First-principles data

Q: What does r2SCAN on HSE06 geometries give for Sc on Zr's site next to a vacancy of O in monoclinic ZrO2 (space group P21/c) (charge +2, spin 1/2, on the O site with 3 Zr at a mean 2.09 Å, about C1 symmetry, nucleus: Zr with 6 O at 2.03 to 2.26 Å, 3.61 Å from the atom with the most spin) (remark: the isotropic part lacks core polarization; in a test radical the isotropic part was over 25% off the all-electron value)?
A: The ⁹¹Zr dipolar hyperfine term T (A∥ = a_iso + 2T) is -0.34 MHz.